Simulation summary

Q: What does r2SCAN + harmonic transition-state theory give for a Ge dangling bond (backed by three Si) near the interface of SiO2 on relaxed Si0.75Ge0.25(001) (0.5 Å into the Si0.75Ge0.25 from interface 2, total charge 0, reaction: Ge• + HCl → Ge-Cl + H) (remark: one path at one site in one model; the released atom ends up bonded, not free; only H's modes are counted, with one too many at the saddle; no tunnelling; not checked against measurements)?
A: The KIE (k_H/k_D) of the forward reaction at 125 °C is 1.3, the KIE (k_H/k_D) of the forward reaction at 400 °C is 1.1, the k_r,H/k_r,D at 125 °C is 0.7 and the k_r,H/k_r,D at 400 °C is 0.9.

Task: estimate the r2SCAN + harmonic transition-state theory result for a dangling-bond C adatom (over second-layer C, Si3 backbonds) near SiO2/4H-SiC on the polar faces (0.5 Å into the amorphous SiO2 from interface 1, the Si face, (0001), of 4H-SiC against SiO2, total charge +1, reaction: among the atoms of C-H + H on an anion, a step that breaks C-H and C-H and forms C-C, Si-C and H-H) (remark: one path at one site in one model; a more direct path may be much lower; more than one step, with one saddle converged; only H's modes are counted, with one too many at the saddle; no tunnelling; the same calculation in HSE06 missed its lab check).
Answer: KIE (k_H/k_D) of the forward reaction at 125 °C 4.2, KIE (k_H/k_D) of the forward reaction at 400 °C 2.0, k_r,H/k_r,D at 125 °C 1.3 and k_r,H/k_r,D at 400 °C 1.3